Simulation summary

At the HSE06 on r2SCAN geometries level, an O atom (bonded to 1 In and 2 Ga; 2.45 Å from the defect) at an O vacancy (charge 0; the missing O was bonded to 2 Ga and 3 Zn; nearest metals Zn at 1.7 Å, Ga at 1.7 Å, Ga at 2.3 Å, Zn at 2.4 Å and Zn at 2.5 Å) in amorphous InGaZnO4 of low density (5.53 g/cm³) (remark: such values missed their lab check; a learned potential made the glass) shows a C_Q (e²qQ/h) of ¹⁷O of 5.32 MHz.